Task: estimate the r2SCAN + spin-orbit coupling result for tetragonal CrPd6Cu (P4/mmm, tetragonal).
Answer: magnetic anisotropy constant -0.73 MJ/m³ and magnetic anisotropy energy -0.52 meV per magnetic atom

Q: What does hybrid DFT (HSE06) give for carbon replacing silicon (C_Si) in orthorhombic SiB3 (Imma, orthorhombic) (atomic position 8i: 0.23, 0.25, 0.56) (remark: further charges may be stable)?
A: The transition level above valence band (0/-1) is 1.66 eV and the transition level below conduction band (0/-1) is 0.52 eV.

Q: What does r2SCAN + spin-orbit coupling give for rhombohedral RhCu (R-3m, rhombohedral)?
A: The orbital moments (spins along c, Rh) is 0.019 μB and the orbital moments (spins along a, Rh) is 0.051 μB.

Task: estimate the r2SCAN+rVV10 result for monoclinic AuSBr (P21/c, monoclinic).
Answer: field gradient Vzz (Au) 9.62 ×10²¹ V/m², field gradient's asymmetry (Au) 0.30, quadrupole coupling size (Au) 127 MHz and highest NQR line (Au) 64.6 MHz

Q: What does r2SCAN with hybrid band edges give for amorphous Ti0.9B0.1O1.19N0.51 on GaN (remark: a learned potential made the glass; this method failed a lab check: barrier for electrons)?
A: The electron barrier is 0.291 eV.

Task: estimate the DFT (r2SCAN) result for Au2Zn8In (C2/m).
Answer: field gradient Vzz (Au) -17.1 ×10²¹ V/m², field gradient's asymmetry (Au) 0.84, quadrupole coupling size (Au) 226 MHz and highest NQR line (Au) 126 MHz

Task: estimate the r2SCAN+rVV10 result for Nd2Sb (I4/mmm).
Answer: field gradient Vzz (Sb) 0.39 ×10²¹ V/m², quadrupole coupling size (Sb) 5.18 MHz and highest NQR line (Sb) 1.55 MHz

Q: What does r2SCAN+rVV10 shifted to the HSE06 gap give for triclinic AgBrCl6 (P-1, triclinic)?
A: The refractive index at 589 nm is 2.48.

Task: estimate the DFT (r2SCAN) result for the 193Ir Mössbauer spectrum of Ca2Ir2GeSi (P4mm).
Answer: quadrupole splitting (Ir) 1.24 mm/s, field gradient Vzz (Ir) 7.42 ×10²¹ V/m² and field gradient's asymmetry (Ir) 0.72

Q: What does DFT (r2SCAN) give for YSi3N5 (P212121) (remark: signs depend on the cell's orientation)?
A: The Pockels coefficient (r41) is 0.10 pm/V.

Q: What does r2SCAN + spin-orbit coupling give for B20-type MnGe?
A: The magnetic anisotropy constant is 0.34 MJ/m³ and the magnetic anisotropy energy is 0.061 meV per magnetic atom.

Task: estimate the r2SCAN + spin-orbit coupling result for orthorhombic Y2Co2Ag (Cmmm, orthorhombic).
Answer: magnetic anisotropy constant 0.11 MJ/m³ and magnetic anisotropy energy 0.034 meV per magnetic atom

Q: What does r2SCAN + spin-orbit coupling give for holes in monoclinic BaSiO3 (C2/c, monoclinic) (remark: The holes are so heavy that they may hop rather than move in bands, which the calculation assumes)?
A: The highest power factor over relaxation time (300 K) is 3.7 ×10¹⁰ W/(m K² s).

Q: What does DFT (r2SCAN) give for ZnMnSeS (R3m)?
A: The rms displacement along one axis at 0 K (Zn) is 0.049 Å, the rms displacement along one axis at 0 K (Mn) is 0.051 Å, the rms displacement along one axis at 0 K (Se) is 0.043 Å and the rms displacement along one axis at 0 K (S) is 0.053 Å.

Task: estimate the DFT (r2SCAN) result for tetragonal Ba5Pd2Au (I4/mcm, tetragonal).
Answer: quadrupole coupling size (Au) 214 MHz and highest NQR line (Au) 107 MHz

Task: estimate the DFT (r2SCAN) result for La4RhAu (P4/mcc).
Answer: states at the Fermi level 0.91 per eV per atom

Q: What does DFT (r2SCAN) give for orthorhombic BaLaAu2 (Pmn21, orthorhombic)?
A: The field gradient's asymmetry (La) is 0.05.

Q: What does r2SCAN+rVV10 give for monoclinic Cs6Cl5 (C2/m, monoclinic)?
A: The mean electron mass is 1.70 electron masses.

Q: What does HSE06 + spin-orbit coupling give for holes in tetragonal SrCuNb2O6F (I-4m2, tetragonal) (remark: The holes are so heavy that they may hop rather than move in bands, which the calculation assumes)?
A: The Seebeck coefficient at 900 K (doping 1e+18 per cm³) is 2 μV/K.

Task: estimate the r2SCAN + spin-orbit coupling result for TiNiRhPt (Pmmm).
Answer: orbital moments (spins along c, Ni) 0.006 μB, orbital moments (spins along c, Rh) 0.019 μB, orbital moments (spins along c, Pt) 0.038 μB and orbital moments (spins along b, Ti) -0.008 μB

Q: What does HSE06 + spin-orbit coupling give for holes in monoclinic Bi3InSn2Se8 (C2/m, monoclinic)?
A: The Seebeck coefficient at 600 K (doping 1e+19 per cm³) is -48 μV/K.

Task: estimate the hybrid DFT (HSE06) result for Ni on In's site in InAl3P4 (P-43m) (remark: further charges may be stable).
Answer: transition level above valence band (0/-1) 0.73 eV, transition level below conduction band (0/-1) 1.68 eV, transition level above valence band (-1/-2) 2.07 eV and transition level below conduction band (-1/-2) 0.34 eV

Task: estimate the r2SCAN+rVV10 with HSE06 band edges result for the calcium self-interstitial (Ca_i) in monoclinic Ca2BiF (P21/c, monoclinic) (at the defect's most favorable μ limit) (remark: further charges may be stable).
Answer: formation energy with Fermi level in mid gap 1.31 eV

Q: What does hybrid DFT (HSE06) give for a selenium-site vacancy (V_Se) in rhombohedral ScSbSe3 (R3m, rhombohedral) (Wyckoff position 3a (0, 0, 0.82)) (remark: further charges may be stable)?
A: The transition level above valence band (+2/-2) is 0.10 eV and the transition level below conduction band (+2/-2) is 1.13 eV.